When sodium iodide (Fm$\bar{3}$m) (+2.4% biaxial strain in the (001) plane) is calculated with MACE-MPA-0 (machine-learned potential), the energy relative to the unstrained structure is 3.580 meV per atom and the mean in-plane stress σ$_{∥}$ (positive = tensile) is 0.643 GPa.
When a sheet of WSeTe (+2% biaxial strain in its plane) is calculated with rev-vdW-DF2, the energy relative to the unstrained structure is 10.40 meV per atom and the mean in-plane 2D stress (positive = tensile) is 2.344 N/m.
We ran PET-OMAD-S+D3(BJ) (machine-learned potential) on PbCdI4 (P3m1, trigonal) (+3.6% equibiaxial strain in (0001)) and found that its energy relative to the unstrained structure is 9.210 meV per atom and its mean in-plane stress σ$_{∥}$ (positive = tensile) is 1.142 GPa.
We ran PBE+D3(BJ) on CuAu-type InGaAs$_{2}$ (+1.5% biaxial strain in the (001) plane, other dimensions held) and found that its energy relative to the unstrained structure is 4.650 meV per atom and its mean in-plane stress σ$_{∥}$ (positive = tensile) is 1.845 GPa.
When Co$_{2}$GeSi (P2$_{1}$) (+2% biaxial strain in the (001) plane) is calculated with PET-OMAD-S+D3(BJ) (machine-learned potential), the energy relative to the unstrained structure is 9.905 meV per atom and the mean in-plane stress σ$_{∥}$ (positive = tensile) is 7.039 GPa.
When GaAl$_{2}$N$_{3}$ (Cm) (+1% biaxial strain in the (001) plane, other dimensions held) is calculated with MACE-MPA-0 (machine-learned potential), the energy relative to the unstrained structure is 2.823 meV per atom and the mean in-plane stress σ$_{∥}$ (positive = tensile) is 4.003 GPa.
When Zn$_{3}$S$_{2}$Te (I$\bar{4}$m2) (-3% biaxial strain in the (001) plane) is calculated with Stillinger-Weber (force field), the energy relative to the unstrained structure is 18.14 meV per atom and the mean in-plane stress σ$_{∥}$ (positive = tensile) is -4.140 GPa.
When rock salt strontium sulfide (+2.4% biaxial strain in the (110) plane) is calculated with DFT-PBEsol, the energy relative to the unstrained structure is 8.990 meV per atom and the mean in-plane stress σ$_{∥}$ (positive = tensile) is 2.392 GPa.
We ran MACE-MPA-0 (machine-learned potential) on Cu$_{3}$Sn (Pmmn) (+0.8% biaxial strain in the (001) plane) and found that its energy relative to the unstrained structure is 0.762 meV per atom and its mean in-plane stress σ$_{∥}$ (positive = tensile) is 1.050 GPa.
We ran SevenNet-l3i5 (machine-learned potential) on marcasite-type FeSe2 (Pnnm) (+1% biaxial strain in the (010) plane) and found that its energy relative to the unstrained structure is 1.884 meV per atom and its mean in-plane stress σ$_{∥}$ (positive = tensile) is 1.812 GPa.
When GaAlN$_{2}$O$_{8}$ (C2) (+1.6% biaxial strain in the (001) plane) is calculated with SevenNet-0 (machine-learned potential), the energy relative to the unstrained structure is 0.834 meV per atom and the mean in-plane stress σ$_{∥}$ (positive = tensile) is 0.736 GPa.
When Li$_{5}$VP$_{2}$O$_{9}$ (I4/mcm) (+0.5% biaxial strain in the (100) plane) is calculated with MACE-MPA-0 (machine-learned potential), the energy relative to the unstrained structure is 0.239 meV per atom and the mean in-plane stress σ$_{∥}$ (positive = tensile) is 0.743 GPa.
When HfTa2Nb2C5 (Cm) (-0.8% biaxial strain in the (001) plane) is calculated with PET-OMAD-S (machine-learned potential), the energy relative to the unstrained structure is 2.520 meV per atom and the mean in-plane stress σ$_{∥}$ (positive = tensile) is -4.522 GPa.
We ran PET-MAD-S 1.6 (machine-learned potential) on C14 HfAl2 (P63/mmc) (+1.6% biaxial strain in the (0001) plane) and found that its energy relative to the unstrained structure is 6.843 meV per atom and its mean in-plane stress σ$_{∥}$ (positive = tensile) is 3.912 GPa.
When Sn$_{2}$Ge$_{3}$ (Cm) (+1.5% biaxial strain in the (001) plane) is calculated with GFN1-xTB (tight binding), the energy relative to the unstrained structure is 3.677 meV per atom and the mean in-plane stress σ$_{∥}$ (positive = tensile) is 1.390 GPa.
When Co$_{3}$NiGe$_{2}$ (Pm) (+3% shear strain between [100] and [010]) is calculated with MACE-MPA-0 (machine-learned potential), the energy relative to the unstrained structure is 2.665 meV per atom and the σ$_{shear}$ is 2.440 GPa.
We ran CHGNet 0.3.0 (machine-learned potential) on Si$_{3}$Ge$_{5}$ (P$\bar{4}$3m) (+1% biaxial strain in the (001) plane, other dimensions held) and found that its energy relative to the unstrained structure is 1.456 meV per atom and its mean in-plane stress σ$_{∥}$ (positive = tensile) is 1.086 GPa.
We ran PET-OMAD-S (machine-learned potential) on MgZn3O4 (Amm2) (-2% uniaxial strain along [100]) and found that its energy relative to the unstrained structure is 1.898 meV per atom and its uniaxial normal stress (compression negative) is -2.453 GPa.
When K2TaNbO6 (R3m) (-1.5% biaxial strain in the (11-20) plane) is calculated with DFT-r2SCAN, the energy relative to the unstrained structure is 6.058 meV per atom and the mean in-plane stress σ$_{∥}$ (positive = tensile) is -5.228 GPa.
When hcp silver (-0.75% biaxial strain in the (0001) plane) is calculated with EAM (force field), the energy relative to the unstrained structure is 1.232 meV per atom and the mean in-plane stress σ$_{∥}$ (positive = tensile) is -1.527 GPa.
When Ag2In2Sn (Cm) (+1% biaxial strain in the (100) plane) is calculated with DFT-PBE, the energy relative to the unstrained structure is 0.599 meV per atom and the mean in-plane stress σ$_{∥}$ (positive = tensile) is 0.320 GPa.
When a sheet of HfNbS$_{4}$ (+1% biaxial strain in its plane) is calculated with PET-OMAD-S (machine-learned potential), the energy relative to the unstrained structure is 1.937 meV per atom and the mean in-plane 2D stress (positive = tensile) is 0.886 N/m.
When Hf2ZrTiO8 (Pm) (-0.8% uniaxial strain along [010]) is calculated with DFT-PBEsol, the energy relative to the unstrained structure is 0.551 meV per atom and the uniaxial normal stress (compression negative) is -1.722 GPa.
We ran DFT-PBE on kesterite CZTS (-2.25% uniaxial strain along [001]) and found that its energy relative to the unstrained structure is 1.625 meV per atom and its uniaxial normal stress (compression negative) is -1.086 GPa.
When CaSn$_{3}$Se$_{2}$S$_{2}$ (P4/mmm) (-1% biaxial strain in the (001) plane) is calculated with DFT (LDA), the energy relative to the unstrained structure is 2.565 meV per atom and the mean in-plane stress σ$_{∥}$ (positive = tensile) is -1.745 GPa.
When EuAgBi (P6$_{3}$/mmc) (+3% biaxial strain in the (0001) plane) is calculated with PET-OMat-S (machine-learned potential), the energy relative to the unstrained structure is 15.48 meV per atom and the mean in-plane stress σ$_{∥}$ (positive = tensile) is 2.729 GPa.
We ran DFT-PBEsol on sodium niobate (R3m) (+4.5% shear strain between [1-100] and [11-20]) and found that its energy relative to the unstrained structure is 4.840 meV per atom and its σ$_{shear}$ is 2.770 GPa.
When GaAlNP (Pmm2) (+1% uniaxial strain along [100], other dimensions held) is calculated with TPSS (remark: doubtful: it includes the strain energy of another functional's geometry), the energy relative to the unstrained structure is 2.646 meV per atom.
We ran DFT-r2SCAN on Ba2SrTi3O9 (Cmmm) (-2.4% uniaxial strain along [100]) and found that its energy relative to the unstrained structure is 7.290 meV per atom and its uniaxial normal stress (compression negative) is -7.600 GPa.
When WMoSe$_{4}$ (Pmma) (-1% biaxial strain in the (100) plane) is calculated with MACE-MPA-0+D3(BJ) (machine-learned potential), the energy relative to the unstrained structure is 2.898 meV per atom and the mean in-plane stress σ$_{∥}$ (positive = tensile) is -2.264 GPa.
When CdZnGa$_{4}$O$_{8}$ (F$\bar{4}$3m) (+2.4% uniaxial strain along [110]) is calculated with MACE-MPA-0+D3(BJ) (machine-learned potential), the energy relative to the unstrained structure is 3.232 meV per atom and the uniaxial normal stress (compression negative) is 3.857 GPa.
When zinc-blende SiGe (F-43m) (-0.75% biaxial strain in the (001) plane) is calculated with DFT-PBE, the energy relative to the unstrained structure is 1.136 meV per atom and the mean in-plane stress σ$_{∥}$ (positive = tensile) is -1.115 GPa.